Calculated properties

Task: estimate the r2SCAN result for YCoNi4Si3 [Cmcm].
Answer: density 6.46 g/cm³, energy above competing phases 46 meV/atom, cohesive energy 5.24 eV/atom and states at Fermi level 0.50 per eV per atom

Q: What does r2SCAN give for SrSmIr [Cmcm]?
A: The density is 7.50 g/cm³, the energy above competing phases is 95 meV/atom and the states at Fermi level is 0.63 per eV per atom.